{"compound": "metathesis reaction ZnH(C2H5) + SiH4 → ZnH2 + SiH3CH2CH3 in the gas phase", "method": "r2SCAN-D4//ωB97X-D3(BJ)", "remark": "not checked against measurements", "ΔH_rxn at 298 K [kJ mol⁻¹]": -20.1}